Q: What does our DFT code (PBEsol) give for Si: silicon with 1 Ge and 1 P added, and 3 Si removed, in charge state −2, structure 490dc4?
A: The energy change from the start is -0.52 eV.

Q: What does r2SCAN give for Pt8Si3 (I4/mcm)?
A: The volumetric mass density is 16.76 g/cc, the cohesive energy per atom is 5.96 eV per atom and the DOS(E<sub>F</sub>) is 0.067 per eV per atom.

Q: What does r2SCAN give for YIn(PO<sub>4</sub>)<sub>2</sub> (#119)?
A: The ΔE<sub>f</sub> is -2.75 eV per atom.

Task: estimate the DFT code (PBE) result for Rh<sub>3</sub>Au/Os(0001) under +0.7% strain at 150 °C and 10000 Pa (remark: counted from water less hydrogen).
Answer: energy of adsorbed oxygen 0.71 eV

Task: estimate the DFT code (PBEsol) result for Ge: the Ge(001) surface with 3 O and 2 H added, structure 59e8cd.
Answer: energy change from the start 0.19 eV

Q: What does r2SCAN+rVV10 give for Na<sub>5</sub>Pb<sub>2</sub>Cl<sub>13</sub> (#2)?
A: The volumetric mass density is 3.07 g/cc, the energy relative to competing phases is 61 meV/atom and the cohesive energy per atom is 2.94 eV per atom.

Q: What does HSE06 give for IrF<sub>3</sub> (#167)?
A: The computed minimum direct band gap is 3.45 eV.

Task: estimate the r2SCAN result for Cs<sub>2</sub>GeF<sub>6</sub> (#225).
Answer: net spin moment 0.00 μ_B/atom

Task: estimate the HSE06 result for ScInSb<sub>2</sub>O<sub>8</sub> (#15).
Answer: computed energy gap 3.90 eV

Task: estimate the r2SCAN result for Li<sub>11</sub>Ir<sub>7</sub>Pt<sub>4</sub>Ga<sub>22</sub> (#166).
Answer: volumetric mass density 10.03 g/cc, energy relative to competing phases 58 meV/atom, cohesive energy per atom 3.99 eV per atom and DOS(E<sub>F</sub>) 0.30 per eV per atom

Task: estimate the VASP (PBEsol) result for zinc-doped GaAs (doping level 1×10¹⁷/cm³, strain +0.165%).
Answer: dopant ionisation energy 23.6 meV, RMS radius 4.40 nm and freezeout temperature 117 K

Task: estimate the r2SCAN result for La<sub>2</sub>YGaO<sub>6</sub> (#148).
Answer: volumetric mass density 6.53 g/cc and cohesive energy per atom 6.49 eV per atom